DFT results

| formula | symmetry | theory | result |
|---|---|---|---|
| CaPbBr4 | P2_12_12, orthorhombic | r²SCAN | electron band mass 1.98 m_e |
| Sr2La3N3H4 | I4/mmm, tetragonal | r²SCAN | theoretical Kane energy parameter of the lowest vertical band-to-band transition 1.30 eV |
| CsTaSeF4 | Ama2, orthorhombic | evGW0 | theoretical band gap E_g 3.86 eV |
| PbZnTi2O6 | R3, rhombohedral | r²SCAN | heat of formation -2.50 eV/atom |
| ZrNb2O6F2 | Cmm2, orthorhombic | r²SCAN | atomic volume 15.2 Å³ per atom |
| AgBe2InTe4 | I-4, tetragonal | r²SCAN | bulk modulus 50 GPa; modulus of rigidity (G) 25 GPa; elastic modulus (E) 64 GPa |
| alpha-zirconium nitride bromide | - | derived from perturbation theory for the dielectric response (r²SCAN) | highest principal index of refraction 2.50; maximum principal value of the zirconium Born effective charge tensor 6.34 e |
| NdIrPt2Be2 | P6/mmm, hexagonal | r²SCAN+rVV10 | crystal density 13.78 g/cm³; decomposition energy (negative if stable) -27 meV per atom; DOS at E_F 0.34 per eV per atom |